Task: estimate the r2SCAN result for Y4SnGe2 (space group I-42d).
Answer: quadrupole coupling size (Ge) 31.6 MHz and highest NQR line (Ge) 5.17 MHz

Q: What does r2SCAN give for Sc5Ni2PtIn2 (space group P4/mbm)?
A: The quadrupole coupling size (In) is 110 MHz and the highest NQR line (In) is 18.1 MHz.

Task: estimate the r2SCAN+rVV10 result for Cs2RbLaCl6 (space group C2/m).
Answer: quadrupole coupling size (Rb) 9.94 MHz, highest NQR line (Rb) 5.15 MHz, field gradient Vzz (La) -2.02 ×10²¹ V/m², field gradient's asymmetry (La) 0.09, quadrupole coupling size (La) 10.1 MHz and highest NQR line (La) 2.15 MHz

Q: What does r2SCAN give for Mo2CoB2 (space group Immm)?
A: The quadrupole coupling size (Co) is 35.1 MHz, the highest NQR line (Co) is 6.95 MHz, the field gradient Vzz (B) is -0.43 ×10²¹ V/m², the field gradient's asymmetry (B) is 0.92, the quadrupole coupling size (B) is 0.423 MHz and the highest NQR line (B) is 0.239 MHz.

Q: What does r2SCAN+rVV10 give for BaZrBr6 (space group C2/m)?
A: The quadrupole coupling size (Zr) is 1.55 MHz and the highest NQR line (Zr) is 0.427 MHz.

Q: What does r2SCAN+U give for CaInMoF6 (space group P-31c)?
A: The quadrupole coupling size (In) is 15.2 MHz, the highest NQR line (In) is 2.54 MHz, the field gradient Vzz (Mo) is 2.12 ×10²¹ V/m², the field gradient's asymmetry (Mo) is 0.00, the quadrupole coupling size (Mo) is 1.13 MHz and the highest NQR line (Mo) is 0.339 MHz.

Task: estimate the r2SCAN+U+rVV10 result for KSrMnI5 (space group C2/c).
Answer: quadrupole coupling size (Sr) 31.7 MHz, highest NQR line (Sr) 5.24 MHz, field gradient Vzz (Mn) -1.04 ×10²¹ V/m², field gradient's asymmetry (Mn) 0.58, quadrupole coupling size (Mn) 8.26 MHz and highest NQR line (Mn) 2.34 MHz

Task: estimate the r2SCAN result for CoNi2Pt (space group P4/mmm).
Answer: quadrupole coupling size (Ni) 6.17 MHz and highest NQR line (Ni) 3.33 MHz

Q: What does r2SCAN+rVV10 give for NaTlZrBr6 (space group P-31c)?
A: The quadrupole coupling size (Br) is 108 MHz and the highest NQR line (Br) is 55.0 MHz.

Task: estimate the r2SCAN result for BaPdCuIn (space group R3m).
Answer: quadrupole coupling size (Pd) 178 MHz, highest NQR line (Pd) 53.3 MHz, field gradient Vzz (Cu) 6.70 ×10²¹ V/m², field gradient's asymmetry (Cu) 0.00, quadrupole coupling size (Cu) 35.7 MHz and highest NQR line (Cu) 17.8 MHz

Q: What does r2SCAN+U give for Sr4LaFe4CrO15 (space group Cm)?
A: The quadrupole coupling size (Cr) is 52.8 MHz and the highest NQR line (Cr) is 26.4 MHz.

Task: estimate the r2SCAN+rVV10 result for C2H8Cl2MnN4O2 (space group Iba2).
Answer: quadrupole coupling size (Cl) 9.30 MHz and highest NQR line (Cl) 4.83 MHz

Task: estimate the r2SCAN+rVV10 result for Ba2BiInS5 (space group Cmc21).
Answer: quadrupole coupling size (In) 155 MHz and highest NQR line (In) 24.5 MHz

Q: What does r2SCAN give for CuO (space group P4_2/mmc)?
A: The quadrupole coupling size (O) is 0.371 MHz and the highest NQR line (O) is 0.101 MHz.

Q: What does r2SCAN give for Mg2Rh4SnGe (space group P4/mmm)?
A: The quadrupole coupling size (Ge) is 2.06 MHz and the highest NQR line (Ge) is 0.344 MHz.

Task: estimate the r2SCAN result for La2PdO2 (space group I4/mmm).
Answer: quadrupole coupling size (O) 0.412 MHz and highest NQR line (O) 0.124 MHz

Task: estimate the r2SCAN result for MnCu2Zn6 (space group C2/m).
Answer: quadrupole coupling size (Cu) 3.12 MHz and highest NQR line (Cu) 1.58 MHz

Task: estimate the r2SCAN result for ZnAlF5 (space group Immm).
Answer: quadrupole coupling size (Al) 1.15 MHz and highest NQR line (Al) 0.322 MHz

Q: What does r2SCAN give for Co3Ni3Cu (space group P63/m)?
A: The quadrupole coupling size (Ni) is 5.25 MHz, the highest NQR line (Ni) is 2.75 MHz, the field gradient Vzz (Cu) is -0.19 ×10²¹ V/m², the field gradient's asymmetry (Cu) is 0.00, the quadrupole coupling size (Cu) is 0.994 MHz and the highest NQR line (Cu) is 0.497 MHz.

Q: What does r2SCAN give for LaScRu (space group P4/nmm)?
A: The quadrupole coupling size (Sc) is 11.3 MHz, the highest NQR line (Sc) is 2.43 MHz, the field gradient Vzz (Ru) is 15.6 ×10²¹ V/m², the field gradient's asymmetry (Ru) is 0.00, the quadrupole coupling size (Ru) is 174 MHz and the highest NQR line (Ru) is 52.1 MHz.

Q: What does r2SCAN give for CuPdS2 (space group Pmna)?
A: The quadrupole coupling size (S) is 7.95 MHz and the highest NQR line (S) is 4.02 MHz.

Task: estimate the r2SCAN+rVV10 result for RbKSnSe3 (space group P-1).
Answer: quadrupole coupling size (K) 0.946 MHz, highest NQR line (K) 0.490 MHz, field gradient Vzz (Sn) 12.0 ×10²¹ V/m² and field gradient's asymmetry (Sn) 0.98

Task: estimate the r2SCAN result for BaCa2V2O8 (space group R-3).
Answer: quadrupole coupling size (Ca) 0.048 MHz, highest NQR line (Ca) 0.010 MHz, field gradient Vzz (V) -0.54 ×10²¹ V/m², field gradient's asymmetry (V) 0.00, quadrupole coupling size (V) 0.673 MHz and highest NQR line (V) 0.144 MHz

Task: estimate the r2SCAN result for La2PdPt3Si4 (space group P-4m2).
Answer: quadrupole coupling size (Pd) 43.8 MHz and highest NQR line (Pd) 13.1 MHz